Calculated properties

r2SCAN+U predicts that SrCa$_8$Cu$_7$F$_{32}$ in #47 has a density of 3.94 g/cc and an energy relative to competing phases of 27 meV atom⁻¹.

r2SCAN gives Mn$_2$FeCr$_5$N$_8$ in #123 a shear modulus G of 163 GPa and an E-modulus of 401 GPa.

r2SCANh predicts that Zn$_{16}$TiSi$_{15}$N$_{32}$ in #1 has a density of 4.93 g/cc and an energy relative to competing phases of 7 meV atom⁻¹.

r2SCAN+rVV10 gives wurtzite zinc telluride a shear modulus G of 25 GPa and an E-modulus of 64 GPa. Experimentally, ZnTe (F-43m) has a shear modulus of 23 GPa (polycrystal, 298 K) and a Young's modulus of 61.1 GPa.

r2SCAN predicts that Ta3Sn in P4/nmm has a magnetization M of 0.00 μB/atom.

r2SCAN predicts that La$_3$O$_4$(NO$_3$) in #2 has a mean atomic volume of 16.5 Å^3/atom.

the study of a defect (r2SCAN+rVV10, against HSE06's band edges, with one trapped carrier's self-interaction removed) predicts that a substitutional Mg impurity at the Sc site (Mg$_\text{Sc}$) in BiSc$_4$IrSb$_4$I$_{30}$ in #1 has a defect formation energy at mid-gap under the most favorable growth conditions of -0.17 eV.

r2SCAN predicts that V$_2$TeO$_7$(100) surface in #19 has an IP of 8.12 eV.

r2SCAN+U predicts that Ni$_4$V$_9$O$_{27}$ in #1 has a computed band gap of 0.30 eV.

r2SCAN gives Ti$_2$Mo$_7$CuGe$_5$C$_6$ in #157 a density of 7.62 g/cc, an energy relative to competing phases of 127 meV atom⁻¹, an E$_{coh}$ per atom of 5.81 eV atom⁻¹ and an electronic density of states at the Fermi level N(E$_F$) of 0.34 per eV per atom.

r2SCAN predicts that α-Ga4GeO8 in C2/m has a shear modulus G of 82 GPa and an E-modulus of 214 GPa.

r2SCANh predicts that Rb$_2$ZnBr$_4$ (rubidium zinc bromide) in #11 has a magnetization M of 0.00 μB/atom.